DFT results

InNi$_{4}$La [F-43m]; r2SCAN; color coordinate L* 76; CIE a* 1; CIELAB b* 5; CIELAB chroma C* 5
In$_{3}$Ca [I4/mmm]; r2SCAN; color coordinate L* 90; CIE a* -1; CIELAB b* 3; CIELAB chroma C* 3